Simulation summary

## Na2PbCdCl6 (R3), neutral Cl vacancy (site 1 of 2), 30-atom cell
PBEsol results
total magnetization of the cell: 1 μB
largest atomic spin magnetic moment: 0.164 μB

## scheelite scandium vanadate, vanadium-site Pb (Pb_V), 25% Pb-doped
AM05 results
total magnetization of the cell: 1 μB
largest atomic spin magnetic moment: 0.152 μB

## SrIn2I4 (C2/m), Se substituting for I (3-fold site), 1 in 20
r2SCAN+rVV10 results
total magnetization of the cell: 1 μB
largest atomic spin magnetic moment: 0.173 μB

## TiVO₃ (R3c), neutral missing Ti atom (Va_Ti), supercell of 40 atoms
PBEsol results
remark: doubtful: the moment doesn't fit the electron count, so bands are partly filled on this k-mesh
total magnetization of the cell: 0.859 μB
largest atomic spin magnetic moment: 1.260 μB

## Cs₃HSe₂O₈ phase III, O-site P (P_O) (site 2 of 3), 3.12% P-doped
PBEsol results
total magnetization of the cell: 1 μB
largest atomic spin magnetic moment: 0.140 μB

## germanium diselenide (I4̄2d), Ge-site Sc (Sc_Ge), substituted fraction x = 1/10
LDA results
remark: doubtful: the moment doesn't fit the electron count, so bands are partly filled on this k-mesh
total magnetization of the cell: 0.629 μB
largest atomic spin magnetic moment: 0.037 μB

## CsVS₂O₈ (P3̄), neutral Li interstitial defect (Liᵢ), supercell of 36 atoms
vdW-DF-cx results
total magnetization of the cell: 7 μB
largest atomic spin magnetic moment: 2.131 μB

## Zr₃GeO₈ (I4̄2m), Ge-site Mn (Mn_Ge), substituted fraction x = 1/4
r2SCAN+rVV10 results
total magnetization of the cell: 3 μB
largest atomic spin magnetic moment: 2.519 μB

## alpha-gallium oxide, Ga-site vanadium, substituted fraction x = 1/16
rev-vdW-DF2+U results
total magnetization of the cell: 2.001 μB
largest atomic spin magnetic moment: 1.885 μB

## BiInF₆ (R3̄), neutral missing In atom (v_In), supercell of 32 atoms
rVV10 results
total magnetization of the cell: 3 μB
largest atomic spin magnetic moment: 0.253 μB

## BaAg₂F₈ (I422), Ag-site Zn (Zn_Ag), substituted fraction x = 1/6
PBEsol results
total magnetization of the cell: 1 μB
largest atomic spin magnetic moment: 0.272 μB

## Ti₄Cr₂C₃N₃ (P3m1), C-site Cl (Cl_C) (site 3 of 3), substituted fraction x = 1/12
HSE06 results
total magnetization of the cell: 15.49 μB
largest atomic spin magnetic moment: 2.561 μB

## cubic perovskite strontium ferrate(IV), Sr-site K (K_Sr), substituted fraction x = 1/8
MVS results
remark: doubtful
total magnetization of the cell: 31.21 μB

## Zn₃Ga₂Ge₃N₈ (P4̄), neutral missing Ge atom (v_Ge) (site 2 of 2), supercell of 32 atoms
LDA results
remark: doubtful: the moment doesn't fit the electron count, so bands are partly filled on this k-mesh
total magnetization of the cell: 2.735 μB
largest atomic spin magnetic moment: 0.196 μB

## RbK2Bi (P-6m2), Sr substituting for K (next to 3 Bi and 6 K), 1 in 12
BLYP results
remark: doubtful: the moment doesn't fit the electron count, so bands are partly filled on this k-mesh
total magnetization of the cell: 0.500 μB
largest atomic spin magnetic moment: 0.057 μB

## Mn₆ZnGeN₂ (P4/mmm), Zn-site Mg (Mg_Zn), substituted fraction x = 1/4
HSE06 results
total magnetization of the cell: 88.27 μB
largest atomic spin magnetic moment: 3.564 μB

## KBaSb (F4̄3m), Sb-site Si (Si_Sb), substituted fraction x = 1/8
LDA results
total magnetization of the cell: 0.997 μB
largest atomic spin magnetic moment: 0.163 μB

## LiCrBr₄, neutral missing Cr atom (v_Cr) in a sheet, supercell of 36 atoms
r2SCAN results
total magnetization of the cell: 12 μB
largest atomic spin magnetic moment: 2.963 μB

## β-cristobalite silica (I4̄2d), Si-site Fe (Fe_Si), substituted fraction x = 1/8
HLE16 results
total magnetization of the cell: 4.001 μB
largest atomic spin magnetic moment: 3.526 μB

## Ba₂LaRuO₆ (R3̄), Ru-site Zn (Zn_Ru), substituted fraction x = 1/4
r2SCAN+rVV10 results
remark: not the ground state; doubtful
total magnetization of the cell: 8.074 μB

## gallium niobate (C2/m), Ga-site Zn (Zn_Ga), 25% Zn-doped
r2SCAN results
total magnetization of the cell: 1 μB
largest atomic spin magnetic moment: 0.258 μB

## CsNaTiO₃ (Cmcm), Ti-site vanadium, substituted fraction x = 1/8
r2SCAN+D3(BJ) results
total magnetization of the cell: 1 μB
largest atomic spin magnetic moment: 0.765 μB

## Y₂In₃Al₃N₈ (P4̄), neutral missing Y atom (v_Y) (site 2 of 2), supercell of 32 atoms
r2SCAN results
total magnetization of the cell: 3 μB
largest atomic spin magnetic moment: 0.571 μB

## tribarium silicate (I4/mcm), Ba-site Lu (Lu_Ba) (8-fold site), substituted fraction x = 1/12
r2SCAN+D3(BJ) results
total magnetization of the cell: 1 μB
largest atomic spin magnetic moment: 0.264 μB